Simulation summary

stannite-type copper manganese tin sulfide, Cd substitutional on Cu, substitution level 1/8 by r2SCAN => D(E) averaged from about 0.4 eV below to about 0.4 eV above EF 0.146 states/eV per atom, DOS spin polarization near EF -54.67 %, net μ_spin per cell 19.02 Bohr magnetons, largest single-site spin moment (m_max) 3.978 Bohr magnetons
AgAl₅ (C2/m), In substitutional on Al (next to 2 Ag and 10 Al), substitution level 1/30 by r2SCAN => D(E) averaged from about 0.4 eV below to about 0.4 eV above EF 0.335 states/eV per atom
ordered HfTa₀.₅Nb₀.₅C₂ (P2/m), B substitutional on C (next to 3 Hf, 1 Nb and 2 Ta), doped with 25% boron by PBEsol => D(E) averaged from about 0.4 eV below to about 0.4 eV above EF 0.264 states/eV per atom
CdNi₂Pb (P-6m2) by PBE => D(E) averaged from about 0.4 eV below to about 0.4 eV above EF 0.570 states/eV per atom
N₂TiW (Cm), neutral missing Ti atom (site 1 of 2), supercell of 24 atoms by vdW-DF-C09 (remark: doubtful) => D(E) averaged from about 0.4 eV below to about 0.4 eV above EF 0.246 states/eV per atom
9R lithium metal(11-20) surface, 7.7 Å slab by PBEsol => D(E) averaged from about 0.4 eV below to about 0.4 eV above EF 0.520 states/eV per atom
HfWN2 (P-6m2) by rev-vdW-DF2 => D(E) averaged from about 0.4 eV below to about 0.4 eV above EF 0.192 states/eV per atom
AsCdPt₅ (P4/mmm), Pb substitutional on As, substitution level 1/4 by PBEsol => D(E) averaged from about 0.4 eV below to about 0.4 eV above EF 0.503 states/eV per atom